Computed values

| crystal | space group | case | observed | method | result |
|---|---|---|---|---|---|
| BeCd3S4 | No. 121 | - | - | PBEsol, with HSE06's band energies | weighted electron mobility μ(m*_DOS/me)^(3/2) 32 cm²/(V s); electron mobility along the c axis of a tetragonal, trigonal or hexagonal crystal 300 cm²/(V s) |
| SnGeSe2 | No. 26 | - | - | strained cells' stresses (r2SCAN+rVV10) | longitudinal modulus M passed to AMSET 58 GPa |
| ThBC | No. 91 | - | density = 9.47 g/cm³ (from unit cell) | DFT-r2SCAN | mass per unit volume 9.29 g/cm³; ΔE vs. competing phases -24 meV atom⁻¹; atomization energy per atom 7.16 eV atom⁻¹; density of states at the Fermi level 0.33 per eV per atom |
| Y6IrO12 | R-3 | - | - | DFT-r2SCAN | E_f -3.26 eV atom⁻¹ |
| Sn2Na5 | No. 166 | - | - | rev-vdW-DF2 | E_f -0.21 eV atom⁻¹ |
| AlGaCo2 | No. 123 | - | - | DFT-r2SCAN | shear modulus 107 GPa; modulus of elasticity in tension 270 GPa |
| Ra4OF6 | No. 137 | - | - | DFT-r2SCAN | largest eigenvalue of κ_lat (r2SCAN, phonon BTE, T = 300 K) 3.99 W/mK |
| SnSbSe | No. 12 | - | - | rev-vdW-DF2 | mass per unit volume 5.58 g/cm³; ΔE vs. competing phases 191 meV atom⁻¹; density of states at the Fermi level 0.03 per eV per atom |
| GaAlP2 | P-4m2 | (112) surface | - | DFT-r2SCAN | specific surface energy 0.98 J/m2 |
| orthorhombic vanadium pentoxide | No. 59 | - | - | r2SCAN+U with independent particles and r2SCAN+U's gap, at 589 nm | double refraction at 589 nm (if that is longer than the direct-gap wavelength) 0.207; refractive index at 589 nm (for photon energies below the direct gap) 2.62 |
| MnCaTe2 | No. 166 | - | - | DFT-HSE06 | computed bandgap energy 1.93 eV |
| MgAg2GeO4 | No. 7 | - | - | r2SCAN+rVV10 | mass per unit volume 5.76 g/cm³; ΔE vs. competing phases 54 meV atom⁻¹; atomization energy per atom 4.46 eV atom⁻¹ |